DFT results

Crystal  Space group  System  Theory  Magnetic moment [μB per atom]  expt.
Cu2CrSe4  C2  -  DFT-LDA  0.00  -
TaFe₃  Pm3̄m, cubic  -  r2SCAN+SOC  1.21  -
PuPt  Cmcm, orthorhombic  -  GGA-PBEsol  2.69  saturation moment per atom = 0.1 μB (CrB type, approximate, magnetization)
Fe₃Ir₂PdNi₆  Pmm2, orthorhombic  -  GGA-PBEsol  1.09  -
Cr₃Ge  Fm3̄m, cubic  -  DFT-LDA  0.00  -
FePd₂Au  R3̄m, rhombohedral  -  r²SCAN  0.97  -
Mn₂HfMoO₈  Cmmm, orthorhombic  -  PBEsol+SOC  0.44  -
CrCu₇  Fm3̄m, cubic  -  HISS  0.56  -
LaFe2Sn  P63/mmc  on the lattice of LaFe2Ge  DFT-LDA  0.55  -
C8H5NiS5  P21  at 1.5 GPa  HSE06+D3(BJ)  0.05  -
ZnNi₅  Cmmm, orthorhombic  -  rVV10  0.34  -
VSn₂PtS₈  P2/m, monoclinic  [100] axis strained by -3.6%, remaining dimensions unchanged  rev-vdW-DF2  0.08  -